Task: estimate the DFT-PBEsol result for the Sr-Co-Al-Ga compound SrCo₃AlGa (space group P6₃/mmc, #194).
Answer: DOS near EF (about ±0.4 eV) 1.120 states/eV per atom, spin polarization around the Fermi energy -53.00 %, arithmetic mean of the Voigt and Reuss shear moduli 60.56 GPa, Hill-averaged Young's modulus 154.4 GPa, highest Γ-point phonon frequency of the simulation cell 387.3 cm⁻¹ and maximum spin magnetic moment on a single atom 0.806 μB

Task: estimate the DFT-r2SCAN result for CaRu2GeP (space group Fmm2).
Answer: DOS near EF (about ±0.4 eV) 0.431 states/eV per atom and highest Γ-point phonon frequency of the simulation cell 383.0 cm⁻¹

Q: What does SG4 give for the Pd-Pt-Sn compound Pd₂PtSn₄ (space group C2/m, #12)?
A: The DOS near EF (about ±0.4 eV) is 0.350 states/eV per atom and the mixing enthalpy with respect to C2/m Pd₃Sn₄ and C2/m Pt₃Sn₄ is -19.78 meV per atom.

Task: estimate the DFT-PBEsol result for the cadmium mercury thallium chloride Cd₃HgTl₄Cl₄ (space group I4̄2m, #121).
Answer: DOS near EF (about ±0.4 eV) 0.099 states/eV per atom, highest Γ-point phonon frequency of the simulation cell 113.3 cm⁻¹ and mixing enthalpy with respect to P4/nmm HgTlCl and P4/nmm CdTlCl -4.355 meV per atom